compound & system & theory & remark & Hf-177 isotropic HFCC [MHz] & ¹⁷⁷Hf anisotropic hyperfine parameter b (A∥ = a + 2b) [MHz] \\
\hline
monoclinic HfO2 & arsenic substituting for oxygen (As_O), charge 0, spin 1/2, on the O site with 3 Hf at a mean 2.08 Å, about C1 symmetry, nucleus: Hf with 6 O at 2.02 to 2.24 Å and 1 As at 2.79 Å, 2.79 Å from the atom with the most spin & DD-PBE0 on HSE06 geometries & this charge is never the stable one; the isotropic part lacks core polarization & 25.4 & 2.90 \\